First-principles data

When monoclinic STe₃Ti₃ [P2₁/m, monoclinic] is calculated with r2SCAN, the density of states at the Fermi level is 0.44 per eV per atom.
When Zr3NiRhAuZn3 [P-6] is calculated with r2SCAN, the density of states at the Fermi level is 0.54 per eV per atom.
We ran r2SCAN on TaV2C2 [R-3m] and found that its density of states at the Fermi level is 0.49 per eV per atom.
We ran r2SCAN on orthorhombic Au₄Ba₃Ca₄ [Immm, orthorhombic] and found that its density of states at the Fermi level is 0.79 per eV per atom.
We ran r2SCAN on tetragonal Al₄InLa₂Zn₃ [P-4m2, tetragonal] and found that its density of states at the Fermi level is 0.24 per eV per atom.
When hexagonal C₂Hf₃In [P6₃/mmc, hexagonal] is calculated with r2SCAN, the density of states at the Fermi level is 0.23 per eV per atom.
When hexagonal SnZr₅ [P-62m, hexagonal] is calculated with r2SCAN, the density of states at the Fermi level is 1.10 per eV per atom.
When orthorhombic AgGd₂Si₃ [Imm2, orthorhombic] is calculated with r2SCAN, the density of states at the Fermi level is 0.38 per eV per atom.
When LaRh5 [Imma] is calculated with r2SCAN, the density of states at the Fermi level is 1.16 per eV per atom.
When orthorhombic RhZn₅Zr₆ [Immm, orthorhombic] is calculated with r2SCAN, the density of states at the Fermi level is 0.60 per eV per atom.
When cubic AsS₃Y₄ [Pm-3m, cubic] is calculated with r2SCAN, the density of states at the Fermi level is 0.39 per eV per atom.
When ZrNi4Al8 [I4/mmm] is calculated with r2SCAN, the density of states at the Fermi level is 0.46 per eV per atom.